PBEsol+DMFT gives a (001)-cut slab of GeMnZr (about 14 Å thick (on the ordered crystal's own axes), with Ta for the outermost Zr) a largest local d moment surviving at long times in the paramagnet of 0.462 Bohr magnetons, a largest instantaneous d-shell magnetic moment of 1.930 Bohr magnetons and a m*/m<sub>band</sub> of 1.470. PBEsol+DMFT gives the (101) surface of Ta3WRu2 [P4/mmm] (9.0 Å film) a largest local d moment surviving at long times in the paramagnet of 0.097 Bohr magnetons, a largest instantaneous d-shell magnetic moment of 1.506 Bohr magnetons and a m*/m<sub>band</sub> of 1.058. PBEsol+DMFT gives BaCoO<sub>8</sub>Se<sub>2</sub> [#12] a largest local d moment surviving at long times in the paramagnet of 2.854 Bohr magnetons and a largest instantaneous d-shell magnetic moment of 2.884 Bohr magnetons. PBEsol+DMFT predicts that a neutral fluorine vacancy in alpha-PbO2-type F<sub>2</sub>Mn (24-atom cell) has a largest local d moment surviving at long times in the paramagnet of 4.924 Bohr magnetons and a largest instantaneous d-shell magnetic moment of 4.931 Bohr magnetons. PBEsol+DMFT gives NiPdSb(110) [#216] (6.2 Å film) a largest local d moment surviving at long times in the paramagnet of 0.259 Bohr magnetons, a largest instantaneous d-shell magnetic moment of 0.987 Bohr magnetons and a m*/m<sub>band</sub> of 1.523. PBEsol+DMFT predicts that a (001)-cut slab of Cu<sub>2</sub>Pt (about 11 Å thick, with Fe for the outermost Cu) has a largest local d moment surviving at long times in the paramagnet of 2.905 Bohr magnetons and a largest instantaneous d-shell magnetic moment of 2.993 Bohr magnetons. PBEsol+DMFT predicts that neutral antisite iridium on the titanium sublattice in Al<sub>3</sub>IrTi [#221] (30-atom cell) has a largest local d moment surviving at long times in the paramagnet of 0.525 Bohr magnetons and a largest instantaneous d-shell magnetic moment of 1.735 Bohr magnetons. PBEsol+DMFT predicts that ruthenium-site iron in O<sub>6</sub>Ru<sub>2</sub>Sr [#162] (1 in 6) has a largest local d moment surviving at long times in the paramagnet of 2.881 Bohr magnetons and a largest instantaneous d-shell magnetic moment of 3.127 Bohr magnetons.